DFT results

According to DFT-r2SCAN, the (001) surface of TmCuS2 in Pnma has a surface energy of 0.58 J/m2.

At the DFT-r2SCAN level, the (131) surface of Zr5NbC6 in C2/m shows a surface energy of 1.62 J/m2.

At the DFT-r2SCAN level, a (100)-oriented surface of monoclinic Ba3Zn2Al in C2/c, #15 shows a surface energy of 0.54 J/m2.

At the r²SCAN+rVV10 level, a (110)-oriented surface of monoclinic cadmium diarsenide in P2_1/c, #14 shows a surface energy of 0.46 J/m2.

According to r²SCAN+rVV10, a (116)-oriented surface of tetragonal MgSnBi2 in I-42d, #122 has a surface energy of 0.50 J/m2.

At the DFT-r2SCAN level, a (101)-oriented surface of orthorhombic barium orthogermanate in Pna2_1, #33 shows a surface energy of 0.78 J/m2.

At the r²SCAN+rVV10 level, a (301)-oriented surface of orthorhombic antimony selenoiodide in Pnma, #62 shows a surface energy of 0.22 J/m2.

At the DFT-r2SCAN level, a (01-12)-oriented surface of rhombohedral Ra4SrZr5O15 in R-3m, #166 shows a surface energy of 1.19 J/m2.

At the DFT-r2SCAN level, a (210)-oriented surface of cubic Nb6GaSn in Pm-3, #200 shows a surface energy of 2.00 J/m2.

At the DFT-r2SCAN level, a (301)-oriented surface of tetragonal Fe8Ga in I4/mmm, #139 shows a surface energy of 2.26 J/m2.

According to DFT-r2SCAN, a (001)-oriented surface of orthorhombic Ag5Al4 in Cmcm, #63 has a surface energy of 0.73 J/m2.

At the DFT-r2SCAN level, a (010)-oriented surface of monoclinic RhBe16Sn15As32 in P2, #3 shows a surface energy of 0.98 J/m2.